DFT results

formula; system; functional; remark; min. d(N–W), adsorbate N to surface W [Å]
Hf(NMe2)4 adsorbed on bare tetragonal W2N(001), of the β-Mo2N type; coverage 0.68 per nm², intact; rev-vdW-DF2; the surface is metastable, as it has a lower form; 2.21